Simulation summary

bare monoclinic HfO2(001), surface Hf atom (bonded to 6 O, and to Cl of the adsorbate; 1.1 Å below the adsorbate-free surface's top heavy atom; one of 2 alike) beside intact adsorbed SiCl4, coverage 0.95 per nm²
functional: r2SCAN+rVV10
remark: the surface is metastable, as it has a lower form; at best metastable, as a reacted form is lower
shortest bond length Hf-O: 1.96 Å
longest bond length Hf-O: 2.50 Å
bond length Hf-Cl (to the adsorbate): 3.13 Å